With hybrid DFT (HSE06), we obtain for the Rh interstitial in wurtzite gallium(III) nitride (space group P6_3mc) (charge 0, spin 1/2, about C1 symmetry, nucleus: N with 3 Ga at 1.85 to 2.10 Å and 1 Rh at 1.92 Å, 1.92 Å from the atom with the most spin) (remark: the sign means little, as η is near 1) a ¹⁴N quadrupole coupling constant e²qQ/h of -1.01 MHz and a η_EFG of 0.97.

Calculations on a Ca atom occupying a Mg lattice site in ordered Mg0.5Zn0.5O (space group Pmc2_1) (atomically ordered alloy) with DFT (r2SCAN) yield an unpaired electron number in the q = +1 state of 1 and an unpaired electron number in the q = 0 state of 0.0.